First-principles data

Task: estimate the GFN1-xTB (tight binding) result for TaMo3Se8 (Imm2) (remark: without LO-TO splitting).
Answer: top optical phonon 289 cm⁻¹

Q: What does PBE give for the magnesium zirconium titanium oxide Mg₂ZrTiO₆ (No. 38) (remark: without LO-TO splitting)?
A: The top optical phonon is 865 cm⁻¹.